Simulation summary

crystal  symmetry  system  method  remark  defect formation energy [eV]
TaNbAsP  Imm2  neutral As-on-Ta antisite, 36-atom cell, from the pure elements  GGA-PBEsol  -  3.70
Ti5ZrN6  P-3m1  neutral vacancy on the Ti sublattice (site 1 of 3), 48-atom simulation cell, with respect to the elemental phases  r²SCAN  doubtful: it includes the strain energy of another functional's geometry  3.41
FeTeSe  Pmn2_1  neutral vacancy on the Fe sublattice, 24-atom simulation cell, with respect to the elemental phases  GGA-PBE  -  1.32
PtVTi2  Fm-3m  neutral vacancy on the vanadium sublattice, 32-atom simulation cell, with respect to the elemental phases  SevenNet-l3i5 (machine-learned potential)  -  0.63
GaMg6Sb  Pmm2  neutral vacancy on the Sb sublattice, 32-atom simulation cell, with respect to the elemental phases  r²SCAN  -  1.25
BaSrGe2O6  P4/mmm  neutral Ge vacancy, 40-atom cell, from the pure elements  GGA-PBEsol  doubtful  7.97
ordered In0.8Al0.2As  Cm  neutral vacancy on the In sublattice (site 1 of 4), 30-atom simulation cell, with respect to the elemental phases  PET-OMat-S+D3(BJ) (machine-learned potential)  -  3.06
half-Heusler SnNiTi  -  neutral Sn antisite on the Ti site, 24-atom simulation cell, with respect to the elemental phases  DFT-LDA  doubtful: it includes the strain energy of another functional's geometry  1.58